GGA-PBEsol gives Rh3CoGa4 [P4/mmm] a density of states within about 0.2 eV of the Fermi level of 0.361 states/eV per atom, a spin polarisation near the Fermi level of 11.73 %, a shear modulus (Hill average) of 81.04 GPa, a Young's modulus (Hill average) of 215.0 GPa, an elastic constant C11 of 294.0 GPa and an elastic constant C12 of 166.2 GPa.
DFT-LDA predicts that a (3 1 1)-oriented surface of body-centered cubic Ta (4.5 Å thick film) has a density of states within about 0.2 eV of the Fermi level of 1.176 states/eV per atom.
HSE predicts that Ti3Cu [P4/mmm] has a density of states within about 0.2 eV of the Fermi level of 0.483 states/eV per atom and a mean Fermi velocity of 2.980 10⁵ m/s.
r²SCAN predicts that La3IrSn3Ge2 [P-62m] has a density of states within about 0.2 eV of the Fermi level of 0.554 states/eV per atom.
BLYP predicts that TiVWMn [F-43m] has a density of states within about 0.2 eV of the Fermi level of 1.130 states/eV per atom and a mean Fermi velocity of 3.812 10⁵ m/s.
HSE gives the (001) surface of Ru5Pt4 [I4/mmm] (7.6 Å film) (remark: doubtful) a density of states within about 0.2 eV of the Fermi level of 0.784 states/eV per atom.
HSE gives TaFeB [P-62m] a density of states within about 0.2 eV of the Fermi level of 0.517 states/eV per atom.
HISS predicts that a (11-20)-oriented surface of Zr2S3 [R-3] (9.2 Å thick film) has a density of states within about 0.2 eV of the Fermi level of 0.242 states/eV per atom.
r2SCAN+SOC gives a (1 1 0)-oriented surface of MgY2Se3 [I4/mmm] (11.2 Å thick film) a density of states within about 0.2 eV of the Fermi level of 0.386 states/eV per atom.
BEEF-vdW predicts that the (100) surface of BaMgAu2Ga [I-4m2] (4.4 Å film) (remark: doubtful) has a density of states within about 0.2 eV of the Fermi level of 0.532 states/eV per atom.
HSE gives a (0 1 0)-oriented surface of YScFe2CGe2 [Cm] (7.7 Å thick film) a density of states within about 0.2 eV of the Fermi level of 0.327 states/eV per atom, a spin polarisation near the Fermi level of 25.84 % and a largest spin moment on one atom of 2.230 μB.
GGA-PBEsol gives the (010) surface of Y2PdAuAl4 [Amm2] (10.9 Å film) a density of states within about 0.2 eV of the Fermi level of 0.432 states/eV per atom.
r2SCAN+rVV10 predicts that a (1 0 0)-oriented surface of Hf2Co2In [P4/mbm] (10.6 Å thick film) has a density of states within about 0.2 eV of the Fermi level of 0.632 states/eV per atom.
N12 predicts that the (11-20) surface of Ru7Co [P-6m2] (6.7 Å film) has a density of states within about 0.2 eV of the Fermi level of 1.489 states/eV per atom, a spin polarisation near the Fermi level of -6.25 % and a largest spin moment on one atom of 1.416 μB.
HSE predicts that a (10-10)-oriented surface of Sc3RuCo2Sn3 [P-62m] (12.8 Å thick film) has a density of states within about 0.2 eV of the Fermi level of 0.274 states/eV per atom, a spin polarisation near the Fermi level of 54.41 % and a largest spin moment on one atom of 1.652 μB.
DFT-LDA gives a (1 0 1)-oriented surface of HfSb2 [I4/mcm] (11.3 Å thick film) a density of states within about 0.2 eV of the Fermi level of 0.447 states/eV per atom.